DFT results

amorphous InGaZnO4, O atom (bonded to 1 In and 3 Zn; 2.95 Å from the defect) at an O vacancy holding one H (charge +1; as H on metal; the missing O was bonded to 2 Ga and 1 Zn; nearest metals Ga at 1.8 Å, Zn at 2.0 Å, Ga at 2.8 Å, Zn at 3.2 Å and In at 3.3 Å) / r²SCAN (remark: not checked against measurements; a learned potential made the glass; without the cell's charged background, about 0.2 eV higher per unit of positive charge; with the core hole its sign may differ) / initial-state O 1s binding-energy shift (relative to its element's mean in the defect-free film) 0.42 eV / initial-state O 1s binding-energy shift (relative to the same atom without the defect) 0.38 eV
amorphous In2O3, O atom (bonded to 3 In; 3.92 Å from the defect) at interstitial H (charge -1; as H on metal; nearest metals In at 1.9 Å, In at 1.9 Å, In at 2.6 Å, In at 2.6 Å and In at 3.8 Å) / r²SCAN (remark: not checked against measurements; a learned potential made the glass; usually not the lowest form at this charge; without the cell's charged background, about 0.2 eV higher per unit of positive charge; with the core hole its sign may differ) / initial-state O 1s binding-energy shift (relative to its element's mean in the defect-free film) -0.26 eV / initial-state O 1s binding-energy shift (relative to the same atom without the defect) -0.12 eV